Li2Mg2CO [R3m] was studied in MACE-MPA-0 (machine-learned potential), where its energy of formation equals -0.7 eV per atom.
Within r2SCAN meta-GGA, VTiSi$_4$ [P2/c, No. 13] (uniaxial strain ε = +2% along [100]) is found to have a volume of 13 Å³ per atom.
SiSb2O7 [P63/m] was studied in HSE06@PBE, where its computed band gap equals 3.5 eV.
NiPtCoFe [Pmmm, No. 47] (uniaxial strain ε = -1% along [010]) was studied in DFT (PBEsol), where its lattice constant a equals 3.600 Å, its lattice constant b equals 3.570 Å, its lattice constant c equals 3.697 Å, its density equals 12.88 g/cm³, its mean distance to the nearest neighbour equals 2.535 Å and its shortest distance from Co to its first shell of neighbours equals 2.535 Å.
Within SevenNet-l3i5 (machine-learned potential), CuBa$_2$Te$_3$ [P$\bar{6}$, No. 174] is found to have a volume of 48 Å³ per atom.
Within DFT-LDA, In$_2$SeS [P$\bar{6}$m2, No. 187] ((0001) in-plane biaxial strain of +1%) is found to have a computed smallest direct gap of 0.159 eV.
Within DFT (PBE), ZrCo6Ge6 [P6/mmm] (+2.25% shear strain between [0001] and [1-100]) is found to have a mean distance to the nearest neighbour of 2.440 Å, a shortest distance from Co to its first shell of neighbours of 2.403 Å and a longest distance from Co to its first shell of neighbours of 2.650 Å.
Within DFT-LDA, Si$_2$SnGeO$_8$ [Cmm2, No. 35] (remark: doubtful: it includes the strain energy of another functional's geometry) is found to have an energy of formation of -2.5 eV per atom.
Within DFT-LDA, AuInAg$_6$ [P4/mmm, No. 123] is found to have an energy of formation of -0.1 eV per atom.
Within DFT (PBEsol), ZnCuMn$_6$N$_2$ [P4/mmm, No. 123] is found to have a net moment of 0.7 μB per atom.
Zn$_2$Ti [P6$_3$/mmc, No. 194] (uniaxial strain ε = -1% along [11$\bar{2}$0]) was studied in TPSS, where its net moment equals 0.4 μB per atom.
Mg$_5$Se$_4$Te [I$\bar{4}$m2, No. 119] was studied in r2SCAN meta-GGA, where its energy of formation equals -1.4 eV per atom.
Al$_5$Ni$_2$CoPt$_2$ [C2/m, No. 12] (uniaxial strain ε = -0.8% along [010]) was studied in DFT (PBEsol), where its lattice constant a equals 12.80 Å, its lattice constant b equals 4.075 Å, its lattice constant c equals 5.127 Å, its density equals 9.151 g/cm³, its mean distance to the nearest neighbour equals 2.480 Å and its shortest distance from Al to its first shell of neighbours equals 2.450 Å.
Within DFT-LDA, TiBiO$_3$ [R3m, No. 160] (remark: doubtful: it includes the strain energy of another functional's geometry) is found to have an energy of formation of -2.3 eV per atom.
HfZrO$_4$ [P2$_1$, No. 4] was studied in TPSS, where its computed band gap equals 3.9 eV.
Within DFT (PBE), WHfO$_4$ [Pc, No. 7] ((010) in-plane biaxial strain of -1.6%) is found to have a lattice constant a of 4.982 Å, a lattice constant b of 5.147 Å, a lattice constant c of 5.246 Å, a density of 10.77 g/cm³, a mean distance to the nearest neighbour of 2.052 Å and a shortest distance from Hf to its first shell of neighbours of 2.053 Å.